DFT results

According to DFT (r2SCAN), the (101) TlAg15Mg8Ge8Se32 surface (P-4) has a specific surface energy of 0.39 J m-2.
According to DFT (r2SCAN), ScMnAl (Imma) has an E_f of -0.40 eV atom⁻¹.
According to DFT (r2SCAN), CuP3 (I-42d) has a density of 3.80 g cm⁻³ and an E_coh per atom of 3.61 eV atom⁻¹.
At the hybrid DFT (HSE06) level, Sr3Ca4Zn8Os(CO3)16 (R-3) shows a computed band-gap energy of 2.97 eV.
At the r²SCAN+rVV10 level, the (3-1-21) Pd3Pb3Bi4 surface (R-3) (remark: perhaps lowered by a distortion) shows a specific surface energy of 0.59 J m-2.
At the DFT (r2SCAN) level, Sn5Ta4O15 (P-3m1) shows a net magnetic moment μ of 0.00 μB per atom.
At the DFT (r2SCAN) level, ordered KBaZr0.5Ti0.5TaO6 (R-3m) shows a net magnetic moment μ of 0.00 μB per atom.
According to r²SCAN+U, BaLaNiPaO6 (Pc) has a density of 7.53 g cm⁻³ and an energy relative to the most stable decomposition products of 96 meV atom⁻¹.
At the hybrid DFT (HSE06) level, GaWO4F (C2/c) shows a computed band-gap energy of 5.40 eV.
At the hybrid DFT (HSE06) level, BaSrNF (R3m) shows a computed band-gap energy of 2.47 eV.
At the r²SCAN+rVV10 level, Pt2Au3GeTe12 (P2/m) shows a net magnetic moment μ of 0.00 μB per atom.
According to DFT (r2SCAN), ScRhO3 (Pnma) has a net magnetic moment μ of 0.00 μB per atom.
According to r²SCAN+U+rVV10, without spin-orbit coupling, averaged at 300 K, over all directions, Na3Ni2TaO6 (C2/m) has an average effective mass of holes of 2.60 m0.
According to DD-r²SCANH with spin-orbit coupling, LiGaWTeO8 (P2) has a computed band-gap energy of 5.47 eV.
At the DFT (r2SCAN) level, the (331) ordered NiGa0.5Al0.5 surface (Fm-3m) (non-spin-polarized) shows a vacuum work function of 4.66 eV.
According to DFT (r2SCAN), Zr5Si2C2N6 (R-3m) has a net magnetic moment μ of 0.00 μB per atom.
At the r²SCAN+rVV10 level, Ba2BeSiO2N2 (Pmna) shows a V/N of 14.0 Å3/atom.
At the HSE06+D3 level, ZnAlAsTe (R3m) shows a V/N of 24.6 Å3/atom.
At the DFT (r2SCAN) level, Ti2SnN (Pmmn) shows a V/N of 15.1 Å3/atom.
At the the study of adsorption in HSE06 (starting from r²SCAN's structures) level, the (021) C49 ZrSi2 surface shows an E_ads(H) from HSE06 of -0.66 eV, an E_ads(N) from HSE06 of -1.03 eV and a difference in adsorption energies (H minus N) at the HSE06 level of 0.37 eV.
At the G₀W₀@r²SCAN level, Na4(BH4)3Br (P2/c) shows a computed E_g^QP (G₀W₀) of 9.14 eV.
At the hybrid DFT (HSE06) level, IrSb3 (Im-3) shows a computed minimum direct band gap of 0.73 eV and a computed E_g (with SOC) of 0.74 eV.
At the DFT (r2SCAN) level, the (310) surface of HfW2O6 (Pbcn) shows a specific surface energy of 0.82 J m-2.
At the DFT (r2SCAN) level, Mg2ZnS3 (Cmc21) shows an E_f of -1.42 eV atom⁻¹.
According to DFT (r2SCAN), PaCN (C2/m) has an E_f of -1.18 eV atom⁻¹.
At the DFT (r2SCAN) level, MgAl2Si10O24 (P1) shows an E_f of -2.98 eV atom⁻¹.
According to DD-r²SCANH with spin-orbit coupling, calcite-type InBO3 has a DD-r2SCANH minimum direct gap minus fundamental gap of 0.50 eV.
At the DFT (r2SCAN) level, MgZrAl2 (P4/mmm) shows an E_f of -0.40 eV atom⁻¹.
At the r²SCAN+rVV10 level, Li2PbTeO6 (P312) shows a V/N of 10.2 Å3/atom.
At the DFT (r2SCAN) level, the (10-12) Mn3Fe2Ge3 surface (P63/mcm) shows a specific surface energy of 1.31 J m-2.
At the r²SCAN+U level, Ce3(PO4)4 (P1) shows a shear modulus of 38 GPa and a Young modulus of 87 GPa.
At the r²SCAN+rVV10 level, Mg3AlSb2P (C2221) shows a density of 3.38 g cm⁻³, an energy relative to the most stable decomposition products of 131 meV atom⁻¹ and an E_coh per atom of 3.05 eV atom⁻¹.